{"formula": "La2RhGa2", "sg": "C2/m", "xc": "DFT-r2SCAN", "electrons per atom (filled shells, Ga 4s)": 1.1, "band centre from the Fermi level (filled shells, Ga 4s) [eV]": -6.39, "electrons per atom (filled shells, Ga 4p)": 2.0, "band centre from the Fermi level (filled shells, Ga 4p) [eV]": -2.07}